According to DFT-PBEsol, PtPd3Ga4 (R3) has a N(E) within ~0.4 eV of EF of 0.259 states/eV per atom.
At the DFT-r2SCAN level, the point defect Ta_{Sc} in ScPt2Si2 (P4/nmm) (1-in-8 replacement) shows a N(E) within ~0.4 eV of EF of 0.366 states/eV per atom.
At the HISS level, the neutral point defect F_{i} in IrIn2O6 (Pnnm) (36-site supercell) (remark: doubtful: the run may have ended in a false, metastable or unconverged electronic or spin state) shows a N(E) within ~0.4 eV of EF of 0.167 states/eV per atom.
At the PBEsol+SOC level, the (110) surface of FeRhPdZn (F-43m) (4.2 Å film) shows a net spin moment of 1.02 μB per atom.